Computed values

[DFT (r2SCAN)] Mo1 P1 Ti1 (P-62m, #189): bulk modulus K = 219 GPa
[r2SCAN+rVV10] film of cubic Li3Sb (111) on rhombohedral Al2O3 (01-12), lattice match 2: work of separation W_sep = 1.09 J/m2, shortest film–substrate distance = 1.85 Å, interface dipole potential = -0.134 eV
[r2SCAN with HSE06 band edges] Pt on BP(110) (remark: this method failed a lab check: a barrier's change between two contacts on one III–V crystal; this method failed a lab check: a barrier's change between two nitrides or other such compounds on Si or Ge): φ_Bn = 1.24 eV, φ_Bp = 0.703 eV
[r2SCAN+rVV10 with HSE06 band edges] rhombohedral MgPdF6 (11-20)/tetragonal GeO2 (100) heterojunction: band offset VBM(MgPdF6) − VBM(GeO2) = -1.98 eV, band offset CBM(MgPdF6) − CBM(GeO2) = -1.50 eV
[r2SCAN+rVV10 with HSE06 band edges] Fm-3m Ag(111) on P63/mmc WSe2(0001) (remark: this method failed a lab check: a barrier's change between two metals on one substrate): φ_Bn = 0.417 eV, φ_Bp = 0.998 eV
[r2SCAN+rVV10] film of cubic NbN (100) on tetragonal Ba2ZrS4 (001): shortest film–substrate distance = 2.70 Å, interface dipole potential = -0.221 eV
[r2SCAN+rVV10] monolayer WSSe (Se side down) on In(001): unrelaxed work of adhesion = 0.368 J/m2, interface distance d = 3.37 Å, WF of the contact = 4.06 eV, E_vac(with sheet) − E_vac(without sheet) = 0.775 eV
[r2SCAN+rVV10 with HSE06 band edges] PdS2 on HfS2: band offset CBM(PdS2) − CBM(HfS2) = 0.844 eV
[r2SCAN+rVV10 with HSE06 band edges] Pm-3m TmTl(100) on C2/m Al2O3(100) (remark: this method failed a lab check: a barrier's change between two metals on one substrate; 4f levels left out): φ_Bn = 1.17 eV, φ_Bp = 5.47 eV
[r2SCAN+rVV10 with HSE06 band edges] Cr(110) on LaOBr(001) (matlockite structure): φ_Bn = 1.26 eV
[r2SCAN+rVV10 with HSE06 band edges] I-42d CuGaSe2(110) on Pnma LaScO3(100): band offset VBM(CuGaSe2) − VBM(LaScO3) = 2.77 eV, band offset CBM(CuGaSe2) − CBM(LaScO3) = -1.70 eV
[r2SCAN+rVV10] CH/PbFI vdW heterojunction: E_b = 10.9 meV Å⁻², interlayer separation = 2.90 Å, interface dipole energy = 0.0650 eV
[r2SCAN+rVV10] R-3m RbLuO2(10-14) on P21/m ZrS3(001): work of separation W_sep = 0.349 J/m2, shortest film–substrate distance = 3.30 Å, interface dipole potential = -1.22 eV
[r2SCAN+rVV10] film of cubic Rb2Se (110) on cubic AlAs (110): work of separation W_sep = 0.726 J/m2, shortest film–substrate distance = 2.40 Å, interface dipole potential = -2.79 eV
[DFT (r2SCAN)] Pd2Ge–GaSb (001) interface: interfacial energy γ = 0.552 J/m2
[r2SCAN+rVV10] film of trigonal SrSb2O6 (10-11) on tetragonal MgF2 (101), lattice match 2: work of separation W_sep = 0.851 J/m2, shortest film–substrate distance = 2.02 Å, interface dipole potential = -0.180 eV